3C-SiC (F-43m) with Ti on 6.25% of the C sites (3.0×10²¹ cm⁻³), periodic array of neutral dopants, at the undoped r2SCAN lattice, site symmetry 3m, no spin-orbit coupling by HSE06 on r2SCAN geometries (remark: not checked against measurements; the valence band edge is ill-defined) -> band centre of the lowest Ti d band within the conduction band, measured from the valence band maximum 3.45 eV, minimum energy of the lowest Ti d level in the CB, measured from the valence band maximum 3.02 eV, E_top − E_VBM of the lowest Ti d resonance in the conduction band 3.76 eV, occupation of the lowest conduction-band Ti d level 0.0 %, Ti contribution to the lowest Ti d level in the conduction band 40 %
surface AlH(CH₃)₂ splitting into AlH(CH₃) and CH₃, all adsorbed, on Al/Ni-terminated NiAl(110) precovered with 2.4 acac per nm², 1.64 nm² cell, acac: acetylacetonate by harmonic transition-state theory on rev-vdW-DF2 (remark: this method missed its lab check on clean surfaces' barriers) -> log10 of the reverse reaction rate per site in s⁻¹ at unit coverages and 300 °C 5.4, common logarithm of the reaction probability per surface collision from the gas phase at 300 °C, layer blocking not included 0.0
bare (111)-oriented aluminum surface, ordered monolayer of the carboxylic acid C5H10O2 (R-COOH → RCOO* + ½ H2, R = butyl), grafting density 4.15 molecules/nm², 2 per simulation cell by rev-vdW-DF2 (remark: this kind of calculation missed its lab check) -> monolayer height, measured from the uncoated surface's highest atom to the molecules' highest atom with H omitted 6.6 Å
baddeleyite-type hafnium dioxide, pair made of Si at the Hf position and W at the Hf position, charge -2, spin 1, about C1 symmetry, nucleus: O with 3 Hf at 2.07 to 2.12 Å, 3.84 Å from the atom with the most spin by PBEsol on HSE06 geometries (remark: may be spin-contaminated) -> isotropic ¹⁷O HFCC 19.9 MHz, uniaxial hyperfine constant b of the oxygen-17 nucleus (A∥ = a + 2b) 2.23 MHz, ¹⁷O nuclear quadrupole coupling e²Qq/h 0.74 MHz, spin density integrated over the atom's Voronoi cell -0.048 electrons